DFT results

LiCeO2 (P21/c) / r2SCAN+U / depth of the other spin channel's band edge below the valence band maximum: 2.73 eV / spin splitting between the conduction band edges: 0.30 eV